According to SevenNet-l3i5+D3(BJ) (machine-learned potential), HgCdSeTe in R3m has a formation energy from the elements of -0.3 eV per atom.